Crystal & Symmetry & System & Theory & Remark & Thin-film resistivity at 295 K (5 nm thick) [μΩ cm] & Thin-film resistivity at 295 K (10 nm thick) [μΩ cm] & Thin-film resistivity at 295 K (20 nm thick) [μΩ cm] \\
\hline
Pd3Be & Cmcm, No. 63 & (110) single crystal, transport along [1-10], fully diffuse surface scattering (p = 0) & r²SCAN + a Boltzmann size-effect model & not checked against measurements; its bulk resistivity comes from a calculation that missed its lab check & 16.4 & 11.3 & 8.48 \\
Ta3B4 & Immm & (010) top surface, current in that plane and perpendicular to [100], single crystal with fully diffuse surfaces & r²SCAN + a Boltzmann size-effect model & not checked against measurements; its bulk resistivity comes from a calculation that missed its lab check & 23.6 & 17.5 & 14.3 \\